First-principles data

Zn14As2S17 (Cm); at 0 K, r²SCAN+rVV10; largest clamped Pockels coefficient r: 11.90 pm/V; clamped n³r in the best direction: 192.6 pm/V; largest clamped n³r over the permittivity along the field: 18.64 pm/V
K2SeBr6 (P4/mnc); at 0 K, the Pockels tensor; largest clamped Pockels coefficient r: 0.00 pm/V; clamped n³r over the permittivity along the field in the best direction: 0.00 pm/V; largest clamped n³r: 0.00 pm/V
Sr₂SnSe₃ (Pnma); at 0 K, the Pockels tensor; largest clamped Pockels coefficient r: 0.00 pm/V; largest clamped n³r over the permittivity along the field: 0.00 pm/V; clamped n³r in the best direction: 0.0 pm/V
defect chalcopyrite CdGa2Te4 (I-4); at 0 K, r²SCAN+rVV10; largest clamped Pockels coefficient r: 6.41 pm/V; largest clamped n³r: 165.1 pm/V; clamped n³r over the permittivity along the field in the best direction: 14.47 pm/V
BeV₂O₆ (C2); at 0 K, r²SCAN; largest clamped Pockels coefficient r: 1.71 pm/V; clamped n³r in the best direction: 14.0 pm/V; largest clamped n³r over the permittivity along the field: 0.93 pm/V
ZnAlAsTe (R3m); at 0 K, r²SCAN; largest clamped Pockels coefficient r: 2.60 pm/V; largest clamped n³r: 65.2 pm/V; clamped n³r over the permittivity along the field in the best direction: 5.92 pm/V
Cs₄Pb₄Cl₃F₉ (P4mm); at 0 K, PBEsol; largest clamped Pockels coefficient r: 19.36 pm/V; largest clamped n³r: 125.2 pm/V; largest clamped n³r over the permittivity along the field: 7.66 pm/V
KLaF₄ (potassium lanthanum tetrafluoride) (Cm); at 0 K, r²SCAN; largest clamped Pockels coefficient r: 1.98 pm/V; clamped n³r in the best direction: 7.2 pm/V; largest clamped n³r over the permittivity along the field: 0.87 pm/V
NaLiTe (P6₃mc); at 0 K, r²SCAN+rVV10; largest clamped Pockels coefficient r: 7.23 pm/V; largest clamped n³r: 82.7 pm/V; clamped n³r over the permittivity along the field in the best direction: 5.51 pm/V
Ag₂(NO₃)Cl (Pnma); at 0 K, the Pockels tensor; largest clamped Pockels coefficient r: 0.00 pm/V; largest clamped n³r over the permittivity along the field: 0.00 pm/V; clamped n³r in the best direction: 0.0 pm/V
AgGaSiTe₄ (I4̄); at 0 K, r²SCAN+rVV10; largest clamped Pockels coefficient r: 6.70 pm/V; largest clamped n³r: 179.2 pm/V; clamped n³r over the permittivity along the field in the best direction: 16.42 pm/V
BaLaF5 (Cm); at 0 K, r²SCAN; largest clamped Pockels coefficient r: 0.96 pm/V; clamped n³r in the best direction: 3.9 pm/V; largest clamped n³r over the permittivity along the field: 0.30 pm/V